Calculated properties

1. InSnBi (F-43m), (110) surface, 10.3 Å film: PET-OMat-S (machine-learned potential) specific surface energy 0.22 J m-2
2. Ag8Sn3 (No. 12), (100)-oriented surface, 9.1 Å thick film: optB88-vdW (remark: doubtful: it includes the strain energy of another functional's geometry) specific surface energy 0.83 J m-2
3. ordered In0.125Ga0.875Te0.375Se0.625 (No. 156), neutral tellurium antisite on the selenium site (site 1 of 5), 48-atom simulation cell, with respect to the elemental phases: PBEsol+D3(BJ) (remark: doubtful: it includes the strain energy of another functional's geometry) formation energy 0.33 eV
4. Rh4Pt (I4/m), (101) surface, 9.7 Å film: LDA electron work function 5.09 eV
5. In5NP4 (No. 160), (11-20)-oriented surface, 8.1 Å thick film: LDA CBM depth below vacuum 4.64 eV
6. Mg2Cd2S3Se (Pmmm): HSE06 volume per atom 19.8 Å³ per atom
7. Sr2BiF2 (No. 139), neutral interstitial bismuth, 25-atom simulation cell, with respect to the elemental phases: HSE06 (remark: doubtful: it includes the strain energy of another functional's geometry) formation energy 2.30 eV
8. Pt3ZrTeSe7 (No. 156), substitutional phosphorus impurity at the selenium site (site 7 of 7), 1-in-21 replacement: HSE06+D3(BJ) (remark: doubtful: the average over energy may be far from the value at the Fermi level itself, and can even change the other way) near-Fermi-level density of states (DOS, window half-width ≈ 0.4 eV) 0.124 states/eV per atom
9. CrRh2 (No. 141): PET-OMat-S (machine-learned potential) volume per atom 13.5 Å³ per atom
10. Sc2N, (001)-oriented film, thickness ≈ 7 Å: vdW-DF3-opt1 near-Fermi-level density of states (DOS, window half-width ≈ 0.2 eV) 1.129 states/eV per atom
11. InGaSe2 (P-6m2), neutral In-on-Se antisite (site 1 of 4), 48-atom cell, from the pure elements: LDA (remark: doubtful: it includes the strain energy of another functional's geometry) formation energy 2.49 eV
12. TiB (No. 62): HSE03 near-Fermi-level density of states (DOS, window half-width ≈ 0.4 eV) 0.396 states/eV per atom
13. GaAlAsSb (P2/m): PET-OMAD-S (machine-learned potential) volume per atom 26.4 Å³ per atom
14. In4NPAs2 (No. 111), substitutional sulfur impurity at the arsenic site, 1-in-8 replacement: r2SCAN lattice constant a 5.758 Å, unit-cell edge length c 5.797 Å, ⟨dNN⟩ (dopant site, 4-fold coordination) 2.633 Å, lattice volume change on a per-atom basis -0.191 %
15. K2NaIrH6 (No. 225), (110)-oriented surface, 8.5 Å thick film: r2SCAN specific surface energy 0.52 J m-2
16. MnPd14Ag (P4/mmm): r2SCAN lattice constant a 5.536 Å, unit-cell edge length c 7.859 Å